DFT results

Calculations on F-containing amorphous HfO2 (restructured, HF uptake of 0.8 molecules nm⁻²) (cell area 1.20 nm²) with r2SCAN+rVV10 (remark: from a provisional projection; one patch of a glass that a learned potential made) yield a mean ICOHP of the intact O–Hf back bonds before modification, for surface O bonded to 1 H of the added atoms of -7.41 eV and a mean ICOHP of the intact O–Hf back bonds after modification, for surface O bonded to 1 added H of -4.28 eV.